First-principles data

With vdW-DF-C09, we obtain for Sc2IrCo [Fm-3m, cubic] a density of states within about 0.4 eV of the Fermi energy of 0.429 states/eV per atom, a spin polarisation of the electronic states near the Fermi level of 11.22 % and a maximum atom-resolved spin moment of 0.436 μ_B.